1. one Pt atom on free-standing monolayer h-BN with a six-atom hole (one ring) whose 6 rim atoms each carry one H: RPBE on r2SCAN+rVV10 geometries (remark: not checked against measurements; a trap on the path costs more to leave; the highest hop lies on one face, not in the crossing) penetration barrier through the sheet from the landing site 0.55 eV